Computed values

| formula | case | theory | remark | result |
|---|---|---|---|---|
| amorphous silicon nitride with 20 at.% incorporated H (SiN:H, simulated as Si44N62H26) | reaction Si-N + H2 → Si-H + H-N of one molecule with one Si-N bond, for one 1.88 Å Si–N bond chosen for its low-energy transition state, attacked Si coordinated by 4 N, leaving N by 3 Si, Si–N–Si angles 119° and 129° to that bond | transition-state theory on r2SCAN+rVV10 | not checked against measurements; the glass is a bond-switching model; no tunnelling or back reaction | log10 of the prefactor in s⁻¹ (including the zero-point term, 25 °C) 11.0; log10 of the rate constant in s⁻¹ (once the molecule is beside the bond, 400 °C) 3.7; log10 of the prefactor in s⁻¹ (including the zero-point term, 400 °C) 11.2; log10 of the rate constant in s⁻¹ (once the molecule is beside the bond, 900 °C) 6.8; log10 of the prefactor in s⁻¹ (including the zero-point term, 900 °C) 11.2 |
| B/P co-doped amorphous silica (3 B and 2 P per 14 Si, Si28B6P4O75 supercell) | reaction P-O + HF → P-F + H-O of one molecule with one P-O bond, for one 1.56 Å P–O bond chosen for a low-energy transition state, attacked P bonded to 4 O, leaving O bonded to 1 P and 1 Si with a bond angle of 147° | transition-state theory on r2SCAN+rVV10 | not checked against measurements; the glass is a bond-switching model; other bonds change too; the highest of 3 saddles; the H passes by way of another atom; a higher saddle may lie on the way; no tunnelling or back reaction | log10 of the prefactor in s⁻¹ (including the zero-point term, 25 °C) 12.9; log10 of the rate constant in s⁻¹ (once the molecule is beside the bond, 400 °C) 6.7; log10 of the rate per bond in s⁻¹ (in equilibrium with the gas at 1 bar, 400 °C) 2.2; log10 of the prefactor in s⁻¹ (including the zero-point term, 400 °C) 12.6; log10 of the rate constant in s⁻¹ (once the molecule is beside the bond, 900 °C) 9.1; log10 of the rate per bond in s⁻¹ (in equilibrium with the gas at 1 bar, 900 °C) 3.5 |